First-principles data

Formula, Space group, System, Method, Remark, Result
Al3As2P, #44, -, PW91, doubtful, conduction-band effective mass 0.33 m_0
MgSSeZn(11-20) surface, #156, 12.1 Å thick layer, DFT (PBE), -, ⟨dNN⟩ 2.400 Å; slab thickness between the outermost nuclei 10.83 Å; minimum distance between any two atoms 2.287 Å